1. Al(CH3CH(CH2)CH3)3I adsorbed on Al-terminated D023-ZrAl3(110): rev-vdW-DF2 (remark: an adsorbate has partly split) d_min(I–Al), adsorbate I to surface Al 2.85 Å, maximum Al–C bond distance in the adsorbate 2.02 Å, longest intra-adsorbate C-C bond length 1.54 Å, Al–I bond length in the adsorbate 3.08 Å